DFT results

Crystal & Symmetry & System & Functional & Remark & Enthalpy with the Pmm2 phase taken as zero [meV atom⁻¹] \\
\hline
TiZrBa2O6 & Fm-3m & under 6 GPa pressure & PBEsol+U & doubtful: it includes the strain energy of another functional's geometry & -24.96 \\